Calculated properties

GGA-PBEsol gives a neutral missing tin atom in Y2MnSnO6 (No. 146) (40-atom host supercell) a computed HOMO-LUMO energy gap ΔEHL of 0.000 eV.
HSE gives a neutral missing germanium atom (site 4 of 10) in SnGe10Si (No. 8) (36-atom host supercell) a computed HOMO-LUMO energy gap ΔEHL of 0.000 eV.
HSE03 gives nitrogen on the oxygen site (3-fold site) in a sheet of MnTeMoO6 (1-in-24 replacement) (remark: not the ground state) a computed HOMO-LUMO energy gap ΔEHL of 1.069 eV, a M_tot per cell of 19 μ_B and a maximum atom-resolved spin moment of 4.348 μ_B.
HISS predicts that phosphorus on the sulfur site (site 2 of 3) in ordered CdS0.6Te0.4 (No. 8) (1-in-9 replacement) has a computed HOMO-LUMO energy gap ΔEHL of 0.000 eV.
GGA-PBEsol gives FeGe5N6O3 (No. 1) (large pair separation) a computed HOMO-LUMO energy gap ΔEHL of 0.089 eV.
HSE gives lithium on a lattice site (site 2 of 2) in 4H-Ge (No. 194) (with 3.12% lithium) a computed HOMO-LUMO energy gap ΔEHL of 0.000 eV.
HISS predicts that silver on the tungsten site in scheelite-type BaWO4 (1-in-4 replacement) has a computed HOMO-LUMO energy gap ΔEHL of 2.619 eV, a M_tot per cell of 3 μ_B and a maximum atom-resolved spin moment of 0.814 μ_B.
LDA predicts that a neutral missing hafnium atom in HfRh3B (No. 221) (35-atom host supercell) has a computed HOMO-LUMO energy gap ΔEHL of 0.000 eV.
GGA-PBEsol predicts that SnGe3S2Te2 (No. 6) has a computed HOMO-LUMO energy gap ΔEHL of 0.103 eV.
DD-RSH-CAM gives silicon on the aluminum site (site 2 of 2) in Al4TiGeO10 (No. 38) (with 12.5% silicon) a computed HOMO-LUMO energy gap ΔEHL of 4.125 eV, a M_tot per cell of 1 μ_B and a maximum atom-resolved spin moment of 0.738 μ_B.
LDA predicts that α-CuInSe2 has a computed HOMO-LUMO energy gap ΔEHL of 0.020 eV.
HSE predicts that neutral antisite iridium on the indium sublattice (7-fold site) in Ir3In7 (No. 229) (40-atom host supercell) (remark: doubtful) has a computed HOMO-LUMO energy gap ΔEHL of 0.092 eV and a M_tot per cell of 3.999 μ_B.
r²SCAN predicts that a neutral missing indium atom in In2AsBi (No. 115) (32-atom host supercell) has a computed HOMO-LUMO energy gap ΔEHL of 0.000 eV.
GGA-PBEsol predicts that selenium on the sulfur site in cubic TiS2 (No. 227) (with 12.5% selenium) has a computed HOMO-LUMO energy gap ΔEHL of 0.000 eV.
PBEsol+D3(BJ) gives HgSb13Se7Te14 (R3) a computed HOMO-LUMO energy gap ΔEHL of 0.000 eV.
LDA predicts that Al substituting for Hg in Cd2Hg2SeTe3 (P-4m2) (12.5% Al) has a computed HOMO-LUMO energy gap ΔEHL of 0.000 eV.
r2SCAN0 gives Rb2IrO2F4 (No. 12) a computed HOMO-LUMO energy gap ΔEHL of 2.711 eV and a maximum atom-resolved spin moment of 0.380 μ_B.
HSE12s predicts that Al substituting for Ta in M-type LuTaO4 (C2/c) (1 in 4) has a computed HOMO-LUMO energy gap ΔEHL of 2.897 eV, a M_tot per cell of 2 μ_B and a maximum atom-resolved spin moment of 0.805 μ_B.
LAK gives niobium on the tin site in rock-salt SnSe (with 12.5% niobium) a computed HOMO-LUMO energy gap ΔEHL of 0.000 eV.
DD-r2SCANH predicts that a neutral hydrogen interstitial in In8Te2Se3S3 (No. 6) (32-atom host supercell) has a computed HOMO-LUMO energy gap ΔEHL of 0.630 eV, a M_tot per cell of 1 μ_B and a maximum atom-resolved spin moment of 0.157 μ_B.
r²SCAN predicts that a neutral missing indium atom (site 1 of 4) in In4Al4PAs7 (No. 160) (48-atom host supercell) has a computed HOMO-LUMO energy gap ΔEHL of 0.000 eV.
r2SCAN+D3(BJ) gives a neutral missing nitrogen atom (site 1 of 3) in Ga2Al4N3P3 (No. 156) (48-atom host supercell) a computed HOMO-LUMO energy gap ΔEHL of 0.000 eV.
HSE gives aluminum on the germanium site (site 2 of 8) in Ge8S3SeTe4 (No. 1) (1-in-16 replacement) a computed HOMO-LUMO energy gap ΔEHL of 0.000 eV.
r²SCAN predicts that indium on the tin site (site 1 of 2) in Si3Ge2Sn (No. 25) (1-in-4 replacement) has a computed HOMO-LUMO energy gap ΔEHL of 0.000 eV.
HSE predicts that Bi substituting for S (site 2 of 3) in Cd3HgS3Te (Pmm2) (1 in 12) has a computed HOMO-LUMO energy gap ΔEHL of 0.000 eV.
HISS gives Sb substituting for Mo in wolframite-type NiMoO4 (P2/c) (1 in 4) (remark: not the ground state) a computed HOMO-LUMO energy gap ΔEHL of 1.911 eV, a M_tot per cell of 7 μ_B and a maximum atom-resolved spin moment of 1.763 μ_B.
v2-sregTM predicts that a neutral N vacancy (site 3 of 3) in B5N3P2 (R3m) (40-atom cell) has a computed HOMO-LUMO energy gap ΔEHL of 0.000 eV.
GGA-PBEsol predicts that a neutral missing germanium atom (site 7 of 7) in Sn2Si5Ge7 (No. 1) (28-atom host supercell) has a computed HOMO-LUMO energy gap ΔEHL of 0.000 eV.
LDA gives phosphorus on the sulfur site (site 2 of 2) in HfSn4S2Se8 (No. 156) (with 25% phosphorus) (remark: doubtful: the cells may differ in a second way, such as a distortion that only some of them made, so their differences needn't come from the stated change) a computed HOMO-LUMO energy gap ΔEHL of 0.000 eV.
r2SCAN+D3(BJ)-ATM predicts that tellurium on the selenium site (6-fold site) in As4Se3 (No. 166) (1-in-21 replacement) (remark: doubtful: the k-points may have missed a band edge, or a crossing of bands) has a computed HOMO-LUMO energy gap ΔEHL of 0.053 eV.
r2SCAN+D3(BJ) gives oxygen on the fluorine site (site 2 of 6) in a sheet of ZnBi2F12 (with 2.78% oxygen) a computed HOMO-LUMO energy gap ΔEHL of 2.035 eV.
HSE predicts that a neutral missing tellurium atom (site 4 of 4) in Pb6Sn2Se3Te5 (No. 38) (32-atom host supercell) has a computed HOMO-LUMO energy gap ΔEHL of 0.000 eV.